1. rubidium lanthanum protactinium sulfide (Rb₃La₃PaS₈) (R3̄m): r²SCAN+rVV10 Pa 5f orbital occupancy per atom 1.8, protactinium 5f band centre (filled states only, valence band top at zero) -1.28 eV, S 3p orbital occupancy per atom 4.8, sulfur 3p band centre (filled states only, valence band top at zero) -3.32 eV
2. Ba-Pt-Bi compound BaPtBi (P6̄m2): r²SCAN+rVV10 Ba 5p orbital occupancy per atom 6.0, occupied Ba 5p band centre relative to EF -13.40 eV, Pt 5d orbital occupancy per atom 9.3, occupied Pt 5d band centre relative to EF -2.52 eV, Bi 6s orbital occupancy per atom 1.8, occupied Bi 6s band centre relative to EF -10.82 eV
3. Ti-Co compound Ti₅Co (P6₃/mmc): r²SCAN Ti 3d orbital occupancy per atom 3.0, occupied Ti 3d band centre relative to EF -1.26 eV, Co 3d orbital occupancy per atom 7.9, occupied Co 3d band centre relative to EF -2.24 eV
4. C₉H₁₅NO (P2₁): r²SCAN+rVV10 C 2p orbital occupancy per atom 2.9, carbon 2p band centre (filled states only, valence band top at zero) -4.32 eV, H 1s orbital occupancy per atom 0.7, hydrogen 1s band centre (filled states only, valence band top at zero) -4.67 eV, O 2p orbital occupancy per atom 4.7, oxygen 2p band centre (filled states only, valence band top at zero) -2.61 eV
5. antiperovskite Mn₃RhN (Pm3̄m): r²SCAN Mn 3d orbital occupancy per atom 5.5, occupied Mn 3d band centre relative to EF -3.16 eV, Rh 4d orbital occupancy per atom 8.6, occupied Rh 4d band centre relative to EF -2.29 eV, N 2p orbital occupancy per atom 4.4, occupied N 2p band centre relative to EF -6.37 eV
6. La-Ni-Au compound LaNi₃Au₂ (P6/mmm): r²SCAN Au 5d orbital occupancy per atom 9.6, occupied Au 5d band centre relative to EF -5.24 eV
7. hafnium zirconium bismuth arsenide (HfZrBiAs) (P3̄m1): r²SCAN Bi 6p orbital occupancy per atom 3.6, occupied Bi 6p band centre relative to EF -2.94 eV, As 4s orbital occupancy per atom 1.5, occupied As 4s band centre relative to EF -12.11 eV, As 4p orbital occupancy per atom 3.7, occupied As 4p band centre relative to EF -4.24 eV
8. Zr3Pd2CuAl3 (P-62m): r²SCAN Al 3p orbital occupancy per atom 2.5, occupied Al 3p band centre relative to EF -3.04 eV
9. Ce(OH)₂Cl (P2₁/m): r²SCAN+U Ce 5d orbital occupancy per atom 1.1, cerium 5d band centre (filled states only, valence band top at zero) -4.84 eV, Ce 4f orbital occupancy per atom 1.2, cerium 4f band centre (filled states only, valence band top at zero) -0.28 eV, O 2p orbital occupancy per atom 4.9, oxygen 2p band centre (filled states only, valence band top at zero) -4.83 eV
10. titanium nickel antimonide (Ti₃Ni₄Sb₄) (I4̄2m): r²SCAN Ti 3d orbital occupancy per atom 2.9, titanium 3d band centre (filled states only, valence band top at zero) -1.84 eV, Ni 3d orbital occupancy per atom 8.9, nickel 3d band centre (filled states only, valence band top at zero) -2.15 eV, Sb 5s orbital occupancy per atom 1.6, antimony 5s band centre (filled states only, valence band top at zero) -9.81 eV
11. zirconium cobalt germanide (Zr₂Co₃Ge₄) (Cmce): r²SCAN Ge 4p orbital occupancy per atom 2.9, occupied Ge 4p band centre relative to EF -3.91 eV
12. La-Ir-Ga compound La₃Ir₂Ga₉ (Immm): r²SCAN La 5d orbital occupancy per atom 2.2, occupied La 5d band centre relative to EF -2.76 eV, La 4f orbital occupancy per atom 0.2, occupied La 4f band centre relative to EF -1.78 eV, Ir 5d orbital occupancy per atom 8.0, occupied Ir 5d band centre relative to EF -2.67 eV